compound & space group & theory & result \\
\hline
TaNi2Ru & P4/mmm & r²SCAN & average QTAIM charge of Ta 1.38 e; average QTAIM charge of Ni -0.35 e; average QTAIM charge of Ru -0.68 e \\
niobium gallium carbide MAX phase & - & r²SCAN & average QTAIM charge of Nb 1.28 e; average QTAIM charge of Ga -0.69 e; average QTAIM charge of C -1.87 e \\
Mg3NpN4 & I4/mmm & r²SCAN & average QTAIM charge of Mg 1.71 e; average QTAIM charge of Np 2.27 e; average QTAIM charge of N -1.85 e \\
TiBi & P6_3/mmc & r²SCAN & average QTAIM charge of Ti 1.18 e; average QTAIM charge of Bi -1.18 e \\
Tl3GdI6 & C2 & r2SCAN+rVV10 & average QTAIM charge of Tl 0.59 e; average QTAIM charge of Gd 1.87 e; average QTAIM charge of I -0.61 e \\
Nb3BP & Cmcm & r²SCAN & average QTAIM charge of Nb 1.06 e; average QTAIM charge of B -1.62 e; average QTAIM charge of P -1.57 e \\
Ca2Ti2O5Se2 & C2/m & r²SCAN & average QTAIM charge of Ca 1.53 e; average QTAIM charge of Ti 2.32 e; average QTAIM charge of O -1.24 e; average QTAIM charge of Se -0.75 e \\
Sc3PtC & Imma & r²SCAN & average QTAIM charge of Sc 1.63 e; average QTAIM charge of Pt -2.59 e; average QTAIM charge of C -2.29 e \\
Hf2RuAu & P4/mmm & r²SCAN & average QTAIM charge of Hf 1.59 e; average QTAIM charge of Ru -1.69 e; average QTAIM charge of Au -1.48 e \\
Ba4O3 & P-43m & r2SCAN+rVV10 & average QTAIM charge of Ba 1.18 e; average QTAIM charge of O -1.48 e \\
Rb4AmO4 & C2/m & r²SCAN & average QTAIM charge of Rb 0.78 e; average QTAIM charge of Am 2.23 e; average QTAIM charge of O -1.33 e \\
diphosphorus tetroxide (P4O8) & C2/c & r2SCAN+rVV10 & average QTAIM charge of P 3.10 e; average QTAIM charge of O -1.55 e \\
Mg2GaO2(BO3) & Pbam & r²SCAN & average QTAIM charge of Mg 1.76 e; average QTAIM charge of Ga 1.98 e; average QTAIM charge of B 2.41 e; average QTAIM charge of O -1.58 e \\
K3AgMn2Br9 & P-3m1 & r2SCAN+U+rVV10 & average QTAIM charge of K 0.89 e; average QTAIM charge of Ag 0.63 e; average QTAIM charge of Mn 1.38 e; average QTAIM charge of Br -0.67 e \\
IrZnIn4 & I4/mcm & r²SCAN & average QTAIM charge of Ir -1.34 e; average QTAIM charge of Zn 0.21 e; average QTAIM charge of In 0.28 e \\
α-barium dichromate & - & r²SCAN & average QTAIM charge of Ba 1.73 e; average QTAIM charge of Cr 2.20 e; average QTAIM charge of O -0.87 e \\
B2 IrGa & - & r²SCAN & average QTAIM charge of Ir -0.88 e; average QTAIM charge of Ga 0.88 e \\
MoBe12 & I4/mmm & r²SCAN & average QTAIM charge of Mo -0.52 e; average QTAIM charge of Be 1.08 e \\
MgAuZnGa & R3m & r²SCAN & average QTAIM charge of Mg 1.59 e; average QTAIM charge of Au -1.49 e; average QTAIM charge of Zn 0.00 e; average QTAIM charge of Ga -0.10 e \\
Hf6MnAl2 & P-62m & r²SCAN & average QTAIM charge of Hf 0.77 e; average QTAIM charge of Mn -1.91 e; average QTAIM charge of Al -1.35 e \\
SD-Li2PO2N & - & r²SCAN & average QTAIM charge of Li 0.90 e; average QTAIM charge of P 3.76 e; average QTAIM charge of O -1.64 e; average QTAIM charge of N -2.27 e \\
Mg5O(OH)8 & P-3m1 & r2SCAN+rVV10 & average QTAIM charge of Mg 1.76 e; average QTAIM charge of O -1.48 e; average QTAIM charge of H 0.56 e \\
La4N2TeSe2 & C2/m & r2SCAN+rVV10 & average QTAIM charge of La 1.81 e; average QTAIM charge of N -1.66 e; average QTAIM charge of Te -1.24 e; average QTAIM charge of Se -1.33 e \\
AgNiF6 & R-3 & r2SCAN+U & average QTAIM charge of Ag 1.60 e; average QTAIM charge of Ni 1.76 e; average QTAIM charge of F -0.56 e \\
(O2)ZrF5 & Cmmm & r2SCAN+rVV10 & average QTAIM charge of Zr 2.89 e; average QTAIM charge of O 0.29 e; average QTAIM charge of F -0.69 e \\
calcium pyroniobate (Ca2Nb2O7) & P-1 & r²SCAN & average QTAIM charge of Ca 1.65 e; average QTAIM charge of Nb 2.72 e; average QTAIM charge of O -1.25 e \\
Rb2ScPuSe4 & P2/m & r2SCAN+rVV10 & average QTAIM charge of Rb 0.78 e; average QTAIM charge of Sc 1.83 e; average QTAIM charge of Pu 1.73 e; average QTAIM charge of Se -1.28 e \\
Ba3AgPuS6 & R-3c & r2SCAN+rVV10 & average QTAIM charge of Ag 0.47 e; average QTAIM charge of Ba 1.49 e; average QTAIM charge of Pu 1.90 e; average QTAIM charge of S -1.14 e \\
MnTiVSe2S2 & Cm & r²SCAN & average QTAIM charge of Mn 1.20 e; average QTAIM charge of Ti 1.73 e; average QTAIM charge of V 1.36 e; average QTAIM charge of Se -1.04 e; average QTAIM charge of S -1.11 e \\
KMn8O16 & P-1 & r2SCAN+U & average QTAIM charge of K 0.90 e; average QTAIM charge of Mn 2.00 e; average QTAIM charge of O -1.06 e \\
YPtZnGe2 & I-4m2 & r²SCAN & average QTAIM charge of Y 1.70 e; average QTAIM charge of Pt -1.15 e; average QTAIM charge of Zn 0.36 e; average QTAIM charge of Ge -0.46 e \\
SiSe2 & P21/c & r2SCAN+rVV10 & average QTAIM charge of Si 2.22 e; average QTAIM charge of Se -1.11 e \\